Computed values

- AgAs2K2LiRb2 (P-1): HSEsol (remark: doubtful) hole conductivity effective mass (directional harmonic mean) 3.674 m₀
- CaGe4MgO10 (Pmc21): DFT (PBEsol) (remark: doubtful) hole conductivity effective mass (directional harmonic mean) 2.168 m₀